formula & symmetry & functional & reflectivity for light of wavelength 450 nm [%] & reflectivity for light of wavelength 550 nm [%] & reflectivity for light of wavelength 633 nm [%] & reflectivity for light of wavelength 650 nm [%] \\
\hline
ScPd4Ga2Al & R-3m & r2SCAN meta-GGA & 44 & 48 & 46 & 47 \\
Zn$_{2}$Ni$_{7}$La$_{3}$ & R$\bar{3}$m & r2SCAN meta-GGA & 54 & 54 & 59 & 60 \\
NiMo$_{12}$Si$_{3}$ & Pmmm & r2SCAN meta-GGA & 60 & 61 & 62 & 62 \\
In$_{2}$Ag$_{8}$Mg & C2/m & r2SCAN meta-GGA & 72 & 75 & 76 & 77 \\
CuY$_{3}$Te$_{2}$ & C2/m & r2SCAN+rVV10 & 32 & 25 & 27 & 27 \\
NiLa$_{2}$Ge & P2$_{1}$/m & r2SCAN meta-GGA & 48 & 49 & 47 & 47 \\
SnZr$_{6}$Sb & Amm2 & r2SCAN meta-GGA & 49 & 54 & 56 & 56 \\
Nb2CuZn & P4/mmm & r2SCAN meta-GGA & 55 & 52 & 50 & 50 \\
CuPd$_{4}$Ba$_{2}$Sb$_{3}$ & P$\bar{4}$m2 & r2SCAN meta-GGA & 32 & 44 & 47 & 47 \\
Ni$_{4}$Sc$_{3}$Ge$_{2}$Si$_{2}$ & Immm & r2SCAN meta-GGA & 47 & 49 & 49 & 49 \\
RhCoMnTi & F$\bar{4}$3m & r2SCAN meta-GGA & 62 & 61 & 56 & 55 \\
Ta3Nb13 & Amm2 & r2SCAN meta-GGA & 54 & 51 & 52 & 53 \\
WTi$_{5}$C$_{6}$ & C2/m & r2SCAN meta-GGA & 46 & 43 & 39 & 38 \\
PbCdNa$_{2}$ & F$\bar{4}$3m & r2SCAN meta-GGA & 66 & 71 & 57 & 55 \\
Ti2PtAl & Immm & r2SCAN meta-GGA & 51 & 52 & 50 & 50 \\
Sn$_{3}$Rh$_{2}$Hf$_{3}$ & P$\bar{6}$2m & r2SCAN meta-GGA & 51 & 52 & 55 & 56 \\
Sn$_{2}$AgLa$_{2}$ & P4/mbm & r2SCAN meta-GGA & 45 & 47 & 48 & 47 \\
RuMoY & Imma & r2SCAN meta-GGA & 64 & 66 & 66 & 66 \\
GaRh$_{3}$Ca$_{2}$Ge$_{4}$ & P$\bar{4}$m2 & r2SCAN meta-GGA & 46 & 49 & 56 & 59 \\
Zr$_{2}$MgSc & Pmm2 & r2SCAN meta-GGA & 54 & 57 & 59 & 61 \\
AgCu$_{3}$Sc$_{4}$ & P4/mmm & r2SCAN meta-GGA & 31 & 37 & 49 & 51 \\
MgSc$_{3}$O & Cmcm & r2SCAN meta-GGA & 45 & 46 & 51 & 52 \\
ZnY$_{3}$C & Pm$\bar{3}$m & r2SCAN meta-GGA & 54 & 44 & 39 & 38 \\
In$_{7}$Ir$_{3}$ & Im$\bar{3}$m & r2SCAN meta-GGA & 44 & 37 & 39 & 38 \\